{"formula": "UZrO5", "sg": "Cmcm", "xc": "r2SCAN+rVV10", "calculated lowest direct bandgap [eV]": 1.90}
{"formula": "beryllium imide", "sg": "P4/nmm", "xc": "HSE", "calculated lowest direct bandgap [eV]": 4.87}
{"formula": "Ba2(CN2)F2", "sg": "Fmm2", "xc": "HSE", "calculated lowest direct bandgap [eV]": 4.36}
{"formula": "chalcopyrite CuGaTe2", "sg": "I-42d", "xc": "r2SCAN+rVV10", "calculated lowest direct bandgap [eV]": 0.78, "experiment": "band gap 1.24 eV (300 K, p-type)"}
{"formula": "NH4SnF3", "sg": "Cm", "xc": "HSE06+D3", "calculated lowest direct bandgap [eV]": 5.61, "ρ [g/cm^3]": 3.00, "energy above the lowest-energy combination of other phases [meV atom⁻¹]": 17}
{"formula": "phosphorus mononitride", "sg": "Pnma", "xc": "HSE", "calculated lowest direct bandgap [eV]": 2.69, "ρ [g/cm^3]": 2.42, "energy above the lowest-energy combination of other phases [meV atom⁻¹]": 241}
{"formula": "sodium hexafluorohafnate", "sg": "P-3m1", "xc": "HSE", "calculated lowest direct bandgap [eV]": 8.63}
{"formula": "HgPdCl6", "sg": "P42/m", "case": "no spin", "xc": "r2SCAN+rVV10", "calculated lowest direct bandgap [eV]": 1.58}
{"formula": "calcium chloride", "sg": "Cmmm", "xc": "HSE", "calculated lowest direct bandgap [eV]": 6.16, "ρ [g/cm^3]": 2.04, "energy above the lowest-energy combination of other phases [meV atom⁻¹]": 73, "experiment": "CaCl2 (Pnnm): band gap 10.5 eV (single crystal, XPS and quantum yield); CaCl2 (hydrophilite, Pnnm): density 2.15 g/cm³"}
{"formula": "KNbS2", "sg": "P6_3/mmc", "xc": "HSE", "calculated lowest direct bandgap [eV]": 1.66, "ρ [g/cm^3]": 4.10, "energy above the lowest-energy combination of other phases [meV atom⁻¹]": 3}
{"formula": "antimony tribromide", "sg": "R3", "xc": "HSE", "calculated lowest direct bandgap [eV]": 3.33}
{"formula": "Cs2Tl2V2O7", "sg": "R-3m", "xc": "HSE", "calculated lowest direct bandgap [eV]": 3.59}